- intermetallic AuAgCuIn (P3m1, No. 156): PBEsol atomic volume 16.9 Å³/atom
- zirconium cobalt germanide (Zr₂CoGe₂) (C2/m, No. 12): PBEsol ΔHf -0.83 eV per atom
- CsAsH(010) surface (C2/m, No. 12), 8.5-Å-thick slab: PBEsol (remark: doubtful: the gap is so narrow that the bands may be crossed or inverted) computed band gap Eg 0.14 eV
- CuC₄N₂H₄Cl₂, neutral missing Cl atom in a sheet, cell size N_atoms = 26: HSE12 (remark: doubtful) conduction band minimum below the vacuum level 3.13 eV
- zinc cadmium tin oxide (Zn₅CdSnO₈) (Immm, No. 71): HSE06 ΔHf -1.37 eV per atom
- barium palladium telluride (BaPdTe) (I4₁md, No. 109), (100) facet, 9.2-Å-thick slab: PET-OMat-S (machine-learned potential) specific surface energy 0.61 J m⁻²
- barium rhodium germanide (BaRh₂Ge₂) (I4/mmm, No. 139), (101) facet, 11.8-Å-thick slab: r2SCAN work function 4.12 eV
- intermetallic Ca₂LaCu (P4mm, No. 99), Ag on the Cu site, on 1 of 8 sublattice sites: PBEsol DOS near EF (about ±0.4 eV) 1.147 states/eV per atom
- intermetallic Ag₇CuAu (Cm, No. 8): HSE06 ΔHf 0.00 eV per atom
- ordered Sn₀.₂₅Si₀.₂₅Ge₀.₅(110) surface (Imm2, No. 44), 7.8 Å film with H-terminated surfaces: vdW-DF conduction band minimum below the vacuum level 3.28 eV
- CdO (Fm-3m), Bi substituting for Cd, 1 in 16: r2SCAN (remark: doubtful) substitutional energy 1.10 eV
- intermetallic Pt₂Ni₈Ga (C2/m, No. 12): HSE06 net magnetization 0.62 μB/atom